First-principles data

r2SCAN+rVV10 with HSE06 band edges gives Si2N2O(110) (Cmc21) grown on RbLuS2(10-14) (R-3m) a valence offset (film less substrate) of -1.12 eV and a conduction offset (film less substrate) of 2.30 eV. r2SCAN+rVV10 with HSE06 band edges gives Fm-3m Mg2Si(111) on R-3m SnSb2Te4(0001) a valence offset (film less substrate) of 0.48 eV and a conduction offset (film less substrate) of 0.80 eV. r2SCAN+rVV10 with HSE06 band edges gives AlGaAs2(100) (P-4m2) [zincblende (110)] grown on GeTe(100) (Fm-3m) a valence offset (film less substrate) of -0.88 eV and a conduction offset (film less substrate) of 0.59 eV. hybrid DFT (HSE06) predicts that CdS(110) (F-43m) grown on CdSe(110) (F-43m), lattice match 2 (remark: this method missed its lab check) has a valence offset (film less substrate) of -0.55 eV and a conduction offset (film less substrate) of 0.17 eV. r2SCAN+rVV10 with HSE06 band edges predicts that Si(111) (Fd-3m) grown on ScPO4(100) (I41/amd) has a valence offset (film less substrate) of 4.90 eV and a conduction offset (film less substrate) of -0.70 eV. hybrid DFT (HSE06) gives Ga2AsP(100) (P-4m2) [zincblende (110)] grown on InGaP2(100) (P-4m2) [zincblende (110)] (remark: not checked against measurements) a valence offset (film less substrate) of 0.15 eV and a conduction offset (film less substrate) of 0.12 eV. r2SCAN+rVV10 predicts that CuBr(110) (F-43m) grown on ZnS(110) (F-43m) (remark: not checked against measurements) has a valence offset (film less substrate) of 1.49 eV and a conduction offset (film less substrate) of -0.36 eV. r2SCAN+rVV10 with HSE06 band edges gives I4/m CsAgO(101) on I41/amd BaCu2O2(100) a valence offset (film less substrate) of -0.95 eV and a conduction offset (film less substrate) of -0.80 eV.